Computed values

V2IrPd (Pmmn, orthorhombic) by r²SCAN => net magnetic moment 0.00 μB per atom
PaPdSi (P3m1) by r²SCAN => width of hyperbolic range 0.00 eV, mean interband ε2 from 800 to 2500 nm 31
CaMg2Ge2 (P4/nmm) by r²SCAN => plasma frequency 4.78 eV, rms Fermi velocity 9.25 ×10⁵ m/s, resistivity times mean free path 25.2 ×10⁻¹⁶ Ω m², lowest plasma frequency 0.83 eV, highest plasma frequency 5.82 eV, resistivity times mean free path along best axis 17.3 ×10⁻¹⁶ Ω m²
CrNi2Rh5 (I4/mmm, tetragonal) by r²SCAN => interband ε2 (3 eV) 18, interband ε2 (5 eV) 4.7
Cs3Mo2Br9 (P63/mmc, hexagonal) by r2SCAN+U+rVV10 => distance to the next valence band of its spin 0.00 eV
NaPtF6 (R-3, rhombohedral) by r²SCAN => interband ε2 (0.5 eV) 1.8, interband ε2 (0.75 eV) 0.00, interband ε2 (1 eV) 0.00, interband ε2 (1.25 eV) 0.00, interband ε2 (1.5 eV) 0.00, interband ε2 (2 eV) 0.37
Pd6AgZn2 (Fmmm, orthorhombic) by r²SCAN => plasma frequency 5.97 eV, rms Fermi velocity 7.21 ×10⁵ m/s, resistivity times mean free path 10.8 ×10⁻¹⁶ Ω m², lowest plasma frequency 5.90 eV, highest plasma frequency 6.02 eV, resistivity times mean free path along best axis 10.5 ×10⁻¹⁶ Ω m²
beta-Li3PO4 (Pmn21, orthorhombic) by r²SCAN => electron density of states mass 0.62 m_e, effective density of conduction states at 300 K 1.2e+19 per cm³, distance to the next conduction band 2.18 eV, hole mass 4.8 m_e, hole density of states mass 4.4 m_e, effective density of valence states at 300 K 2.3e+20 per cm³